First-principles data

formula & case & theory & remark & segregation energy (mid-slab reference, negative values favourable) [eV per N] \\
\hline
a free-standing (-111) film of 6 cation layers cut from monoclinic (P21/c) ZrO2 & bare, doped with 2 N for O and 1 O vacancy per 44 Å² cell, dopants in the second cation layer & r²SCAN on r²SCAN+rVV10 geometries & the same calculation in r2SCAN+rVV10 missed its lab check; includes a move of the O vacancy to the surface & -0.438 \\
a free-standing (001) film of 6 cation layers cut from monoclinic (P21/c) Hf0.5Zr0.5O2 & Hf and Zr in alternate planes, 2×1 cell, bare, doped with 2 N for O and 1 O vacancy per 53 Å² cell, dopants in the second cation layer at the face with the lower vacuum level before doping & PBEsol on r²SCAN+rVV10 geometries & the same calculation in r2SCAN+rVV10 missed its lab check; the doped film is only metastable with the dopants in the middle & -0.022 \\